Simulation summary

| compound | space group | system | functional | result | experiment |
|---|---|---|---|---|---|
| GaGe3N5 | Pm, #6 | no spin | r2SCAN | formation energy -0.2 eV/atom | - |
| Ta2MoFe6 | P-6m2, #187 | - | r2SCAN | formation energy 0.0 eV/atom | - |
| Ti3S | Cmcm, #63 | - | r2SCAN | formation energy -0.9 eV/atom | - |
| ThC | P6_3/mmc, #194 | - | r2SCAN | bulk modulus 129 GPa | ThC (Fm-3m): bulk modulus = 109 GPa |
| LiMnNiGe | F-43m, #216 | - | r2SCAN | shear modulus 63 GPa; Young's modulus 161 GPa | - |
| double perovskite La2NiMnO6 | P2_1/c, #14 | - | r2SCAN+U | calculated least direct gap 2.36 eV | - |
| MnRu2Se5 | Pmn2_1, #31 | - | r2SCAN+rVV10 | density 7.31 g/cm³; energy above competing phases 52 meV/atom; cohesive energy 4.39 eV/atom | - |
| Sr3ScInSb4 | Pmn21 | - | r2SCAN | energy above competing phases 46 meV/atom | - |